{"formula": "AgSe₃", "sg": "Im3̄m, No. 229", "xc": "revPBE+D3(BJ)", "V/N [Å^3/atom]": 20.3}
{"formula": "ScInAl2N4", "sg": "Pm", "xc": "r2SCAN", "V/N [Å^3/atom]": 12.5}